substitutional S on Ge site 24 (7 Ti neighbors) in the amorphous Ti0.50(Si,Ge)0.50 contact layer on Si0.5Ge0.5 (wide sample 6)
functional: r2SCAN
ΔV on dopant incorporation: -1.69 Å³
post-dopant-removal residual energy: 0.047 eV
magnitude of the residual volume change ΔV_res after dopant removal: 0.43 Å³

interstitial P in the amorphous film of an a-Hf0.50Si0.50/Si contact (site 2, 3 Hf and 5 Si neighbors, sample 3)
functional: r2SCAN
remark: the film changed
ΔV on dopant incorporation: 11.1 Å³
post-dopant-removal residual energy: -0.53 eV
magnitude of the residual volume change ΔV_res after dopant removal: 2.6 Å³

substitutional B on Si site 1 (2 Ge and 2 Si neighbors) in layer 2 of the a-Ti0.50(Si,Ge)0.50/Si0.5Ge0.5 interface (sample 18)
functional: r2SCAN
ΔV on dopant incorporation: -9.89 Å³
post-dopant-removal residual energy: 0.00027 eV
magnitude of the residual volume change ΔV_res after dopant removal: 0.17 Å³

B-for-Si substitution at plane 3, site 5 (4-fold coordinated by Si) in wide sample 6 of the a-Ti0.50Si0.50-on-Si contact
functional: r2SCAN
ΔV on dopant incorporation: -12.0 Å³
post-dopant-removal residual energy: 0.00015 eV
magnitude of the residual volume change ΔV_res after dopant removal: 0.32 Å³

substitutional In on Si site 1 (3 Ge and 1 Si neighbors) in layer 2 of the a-Ti0.50(Si,Ge)0.50/Si0.5Ge0.5 interface (sample 10)
functional: r2SCAN
ΔV on dopant incorporation: 6.36 Å³
post-dopant-removal residual energy: -0.0019 eV
magnitude of the residual volume change ΔV_res after dopant removal: 0.16 Å³

substitutional S on Si site 4 (1 Co and 4 Si neighbors) in layer 2 of the a-Co0.50Si0.50/Si interface (sample 2)
functional: r2SCAN
ΔV on dopant incorporation: 6.00 Å³
post-dopant-removal residual energy: 0.00027 eV
magnitude of the residual volume change ΔV_res after dopant removal: 0.040 Å³

Sn for Si in plane 1 (site 1, with 3 Ti and 3 Si as neighbours) at a contact of amorphous Ti0.50Si0.50 on Si, sample 11
functional: r2SCAN
ΔV on dopant incorporation: 6.97 Å³
post-dopant-removal residual energy: 0.00060 eV
magnitude of the residual volume change ΔV_res after dopant removal: 0.043 Å³

Al_Si in the film at the a-Ti0.50Si0.50/Si interface (sample 6, site 5, neighbors: 6 Ti, 2 Si)
functional: r2SCAN
ΔV on dopant incorporation: 0.816 Å³
post-dopant-removal residual energy: 0.00060 eV
magnitude of the residual volume change ΔV_res after dopant removal: 0.16 Å³

S_Si in the film at the a-Ti0.50Si0.50/Si interface (sample 1, site 9, neighbors: 6 Ti, 3 Si)
functional: r2SCAN
ΔV on dopant incorporation: 2.11 Å³
post-dopant-removal residual energy: 0.00031 eV
magnitude of the residual volume change ΔV_res after dopant removal: 0.047 Å³

P for Si in plane 4 (site 1, with 2 Ge and 2 Si as neighbours) at a contact of amorphous Ti0.62(Si,Ge)0.38 on Si0.5Ge0.5, sample 2
functional: r2SCAN
ΔV on dopant incorporation: 0.329 Å³
post-dopant-removal residual energy: 0.00051 eV
magnitude of the residual volume change ΔV_res after dopant removal: 0.065 Å³

substitutional Ga on Si site 1 (2 Ti and 4 Si neighbors) in layer 1 of the a-Ti0.50Si0.50/Si interface (sample 6)
functional: r2SCAN
ΔV on dopant incorporation: 1.05 Å³
post-dopant-removal residual energy: 0.00019 eV
magnitude of the residual volume change ΔV_res after dopant removal: 0.18 Å³

As for Si in the film (site 8, with 6 Ti and 2 Si as neighbours) at a contact of amorphous Ti0.62Si0.38 on Si, sample 1
functional: r2SCAN
ΔV on dopant incorporation: 1.03 Å³
post-dopant-removal residual energy: 0.00010 eV
magnitude of the residual volume change ΔV_res after dopant removal: 0.0048 Å³

amorphous Ti0.50(Si,Ge)0.50 contact to Si0.5Ge0.5 (sample 11) with one Ge atom in the film (site 3, coordinated to 1 Ti and 3 Ge) replaced by As
functional: r2SCAN
ΔV on dopant incorporation: 4.18 Å³
post-dopant-removal residual energy: 0.12 eV
magnitude of the residual volume change ΔV_res after dopant removal: 2.6 Å³

interstitial B in the amorphous film of an a-Co0.50Si0.50/Si contact (site 1, 1 Co and 3 Si neighbors, sample 1)
functional: r2SCAN
ΔV on dopant incorporation: 3.81 Å³
post-dopant-removal residual energy: 0.0011 eV
magnitude of the residual volume change ΔV_res after dopant removal: 0.38 Å³

Al substituting for Ge in plane 3 at the interface of amorphous Ti0.33(Si,Ge)0.67 on Si0.5Ge0.5 (site 4, with 1 Ti, 1 Ge and 3 Si neighbors, sample 4)
functional: r2SCAN
ΔV on dopant incorporation: 1.37 Å³
post-dopant-removal residual energy: 0.00049 eV
magnitude of the residual volume change ΔV_res after dopant removal: 0.13 Å³

Sb for Si in plane 2 (site 1, with 4 Si as neighbours) at a contact of amorphous Ti0.50Si0.50 on Si, sample 1
functional: r2SCAN
ΔV on dopant incorporation: 10.1 Å³
post-dopant-removal residual energy: 0.00060 eV
magnitude of the residual volume change ΔV_res after dopant removal: 0.020 Å³